Computed values

## Pb₄Pt (space group P4/nbm, No. 125), under 3 GPa pressure
DFT-PBEsol results
remark: doubtful: the k-mesh, or the interpolation on it, may be too coarse
DOS within ~0.2 eV of EF: 0.479 states/eV per atom

## Ni₃Pd₃Na₂Ge₄ (space group P6/mmm, No. 191)
BLYP results
DOS within ~0.4 eV of EF: 0.379 states/eV per atom

## ScSi₂VO₈ (space group I-4m2, No. 119)
DFT-PBE results
calculated Eg^dir: 1.113 eV

## TiO2 (space group P42/nmc), on the lattice of ZrO2
PBE+U results
calculated Eg^dir: 2.230 eV
expt.: unstrained TiO2 (anatase, I41/amd): smallest direct gap 3.5 eV